Calculated properties

Compound  Space group  System  Theory  Remark  Result
Ag2Al2Se3Te  C2  Co substituting for Al, 25% Co  PBEsol  doubtful: the moment doesn't fit the electron count, so bands are partly filled on this k-mesh  calculated largest eigenvalue gap in the neighborhood of the Fermi level 0.240 eV
Sc₂IrAl  P4/mmm, tetragonal  (110)-oriented surface, thickness t = 7.0 Å  HSE06  doubtful: it includes the strain energy of another functional's geometry  γ_surf 1.58 J m⁻²
Cs₂WOCl₅  I4mm, tetragonal  -  AM05  doubtful: it includes the strain energy of another functional's geometry  formation energy from the elements -1.83 eV atom⁻¹
TaPd₆Cu₅  Cmmm, orthorhombic  -  HSE06  doubtful: it includes the strain energy of another functional's geometry  formation energy from the elements -0.34 eV atom⁻¹
Ti2Pd2In  P4/mbm  (100) surface, 11.0 Å film  LDA  doubtful: it includes the strain energy of another functional's geometry  γ_surf 2.19 J m⁻²
BaIr2PdGa4  R-3m  (11-20) surface, 6.4 Å film  PBEsol  -  vacuum work function 3.91 eV
Zr₄ZnIn  C2/m, monoclinic  (110)-oriented surface, thickness t = 10.9 Å  r2SCAN  -  DOS near EF (about ±0.2 eV) 0.674 states/eV per atom
MoIr₆Rh  P6̄m2, hexagonal  neutral Rh antisite on the Ir site (Rh_Ir) (site 1 of 2), supercell size: 24 atoms  HSE06  -  DOS near EF (about ±0.4 eV) 0.792 states/eV per atom
Sn₅C₃Ge₂  P3m1, trigonal  neutral Ge vacancy (V_Ge) (site 1 of 2), relative to the pure elements, supercell of 30 atoms  LAK  doubtful: it includes the strain energy of another functional's geometry  defect formation energy -1.42 eV
Cu₂Al  -  (101̄0) slab, slab thickness ca. 11 Å, Miller indices {211} in the underlying cubic lattice, Pt substitution at the outermost Al positions  HSE06  -  vacuum work function 4.83 eV
Ta4Mo3  I4/mmm  neutral Mo vacancy (site 2 of 2), 35-atom cell  GAM  -  DOS near EF (about ±0.4 eV) 0.988 states/eV per atom
W₃MoS₃Te₅  P1, triclinic  S-site P (P_S) (site 3 of 3), 1 in every 6 substituted  r2SCAN+rVV10+SOC  doubtful: it includes the strain energy of another functional's geometry  substitutional energy 1.37 eV